DFT results

r2SCAN-D4//ωB97X-D3(BJ) predicts that the gas-phase ion-pair formation e⁻ + Ni(CO)(N2) → Ni(CO)⁻ + N2⁺ + e⁻ (remark: not checked against measurements) has an E<sub>th</sub> (thermochemical, 0 K) of 16.17 eV.